DFT results

We ran r2SCAN on cubic Ti8ON7(311) in Fm-3m (terminated by Ti (out of 3 Ti) over Ti) and found that its workfunction is 3.02 eV.
We ran r2SCAN on tetragonal DyB2C2(001) in P4/mbm (terminated by a half-occupied layer of Dy over B2C2) and found that its workfunction is 3.30 eV.
We ran r2SCAN on hexagonal Ga3Nb2Hf3(0001) in P63/mcm (terminated by 2 Nb over Hf3Ga3) and found that its workfunction is 3.36 eV.
We ran r2SCAN on orthorhombic IrCa2O4(010) in Cmmm (terminated by O over 2 Ca) and found that its workfunction is 3.23 eV.
When the (111) surface of Ba2CaRuO6 in Fm-3m (ending in Ca over Ba) is calculated with r2SCAN, the workfunction is 1.30 eV.
We ran r2SCAN on the (001) surface of Ba3CaIr2O9 in C2/c (ending in Ca over BaO3) and found that its workfunction is 0.94 eV.
We ran r2SCAN on the (211) surface of Mg4P6N12Se in I-43m (ending in half a plane of N over 2 P) and found that its workfunction is 6.34 eV.
When cubic Rh4LaSr(100) in F-43m (terminated by 2 Rh over La) is calculated with r2SCAN, the workfunction is 3.97 eV.
We ran r2SCAN on tetragonal Rh2ScGe(001) in I4/mmm (terminated by a half-occupied layer of Rh over ScGe) and found that its workfunction is 4.26 eV.
When monoclinic Ti2NiS4(100) in C2/m (terminated by a half-occupied layer of Ni over 2 S) is calculated with r2SCAN, the workfunction is 4.67 eV.
When eta-Al2NiTi3O(111) (terminated by a half-occupied layer of Ti over NiO3) is calculated with r2SCAN, the workfunction is 3.16 eV.
We ran r2SCAN on orthorhombic RhRu2YB2(010) in Cmmm (terminated by YRh over B) and found that its workfunction is 3.93 eV.
When monoclinic HfSc5N4(20-1) in C2/m (terminated by a half-occupied layer of Sc over 2 N) is calculated with r2SCAN, the workfunction is 3.48 eV.
When tetragonal InScY14(100) in P4/mmm (terminated by Y0.5In0.5 (out of Y3In) over 4 Y) is calculated with r2SCAN, the workfunction is 3.20 eV.
We ran r2SCAN on the (100) surface of Gd5Ir2 in C2/c (ending in Gd over Ir) and found that its workfunction is 2.71 eV.
When orthorhombic RhPdCuS4(011) in Imma (terminated by Pd over Cu) is calculated with r2SCAN, the workfunction is 4.35 eV.
When trigonal Zn2Pt2YBa(10-11) in P-3m1 (terminated by a half-occupied layer of Y over Pt) is calculated with r2SCAN, the workfunction is 3.12 eV.
When the (001) surface of SrPtGe3 in I4mm (ending in half a plane of Sr over Ge) is calculated with r2SCAN, the workfunction is 2.66 eV.
We ran r2SCAN on cubic Ir3Cr(110) in Pm-3m (terminated by CrIr over 2 Ir) and found that its workfunction is 4.39 eV.
We ran r2SCAN on cubic Zn3Zr3N(110) in Fd-3m (terminated by Zr2Zn3N over Zn) and found that its workfunction is 3.49 eV.
We ran r2SCAN on orthorhombic VTi3N4(201) in Cmmm (terminated by VTi3N4 over VTi3N4) and found that its workfunction is 2.89 eV.
When cubic IrInBa2O6(100) in Fm-3m (terminated by InIrO4 over O) is calculated with r2SCAN, the workfunction is 4.55 eV.
When orthorhombic InLa3Te2(103) in Immm (terminated by InLa3Te2 over InLa3Te2) is calculated with r²SCAN+rVV10, the workfunction is 3.28 eV.
When half-Heusler BiPdY(100) (terminated by YBi over Pd) is calculated with r2SCAN, the workfunction is 3.11 eV.
We ran r²SCAN+rVV10 on tetragonal SnCdAs2(101) in P-4m2 (terminated by a half-occupied layer of As over CdSn) and found that its workfunction is 5.08 eV.
We ran r2SCAN on orthorhombic NiNbGe(210) in Pnma (terminated by Ge over Nb) and found that its workfunction is 4.58 eV.
We ran r²SCAN+rVV10 on monoclinic Ti2CrS6(40-1) in C2/m (terminated by S over Ti) and found that its workfunction is 6.45 eV.
When tetragonal In4AgMg5(100) in P4/mmm (terminated by AgIn4 over 5 Mg) is calculated with r2SCAN, the workfunction is 4.05 eV.
We ran r2SCAN on hexagonal AuThSi(10-10) in P-6m2 (terminated by a half-occupied layer of Au over Si) and found that its workfunction is 4.41 eV.
We ran r2SCAN on rhombohedral MoHf3C4(01-12) in R-3m (terminated by a half-occupied layer of C over a half-occupied layer of Hf, a half-occupied layer of C and HfMo) and found that its workfunction is 4.36 eV.
We ran r2SCAN on L12 AlZr3(110) (terminated by a half-occupied layer of ZrAl over 2 Zr) and found that its workfunction is 3.86 eV.
We ran r2SCAN on the (010) surface of MgAgAu4 in C2/m (ending in 2 Au over MgAg) and found that its workfunction is 4.76 eV.